Calculated properties

Compound  Case  Functional  Remark  Minimum Cl-Cu distance from the solute [Å]  Minimum Cl-Al distance from the solute [Å]  Minimum Cl-N distance from the solute [Å]  Voronoi volume of the Cl solute [Å3]
Al-terminated θ-CuAl2(001)/N-terminated TaN(0001) (WC type) coincidence interface with Cl on the Cu site  most stable site, one solute atom per 1.08 nm², matched at 3:15 surface cells, rotated by 15°, TaN strained by 0.1% and -3.7%  r2SCAN meta-GGA  an idealized interface, with no sites tried inside the TaN  2.44  2.59  3.00  18.7